DFT results

When an O atom (bonded to 1 Ga and 2 Zn; 2.85 Å from the defect) at interstitial H (charge +1; as a hydroxyl; nearest metals Zn at 2.3 Å, Zn at 2.4 Å, Zn at 2.5 Å, In at 2.5 Å and In at 2.7 Å) in amorphous-phase InGaZnO4 is calculated with r²SCAN (remark: not checked against measurements; a learned potential made the glass; without the cell's charged background, about 0.2 eV higher per unit of positive charge; with the core hole its sign may differ), the O 1s binding energy shift in the initial-state approximation, relative to the O mean in the pristine film is -0.48 eV and the initial-state oxygen 1s core-electron binding energy minus that of the same atom without the defect is 0.09 eV.